First-principles data

## NaEuRhH6 (F-43m)
r²SCAN+U results
mean atomic spin moment of europium including its induced spin density: 7 μ_B

## Nb9Pt4Ge (I4/mcm)
r²SCAN results
ε′(633 nm): -3.3
imaginary part of the dielectric constant at a wavelength of 633 nm: 33